Crystal & Space group & Case & Theory & Electron affinity χ [eV] \\
\hline
AgO$_{4}$I(110) surface & I$\bar{4}$2m & film 11.1 angstroms in thickness & HSE06@PBE & 5.9 \\
skippenite (Bi$_{2}$Se$_{2}$Te) & R$\bar{3}$m & freestanding sheet, thickness of 2 layers & HSE06@PBE & 4.6 \\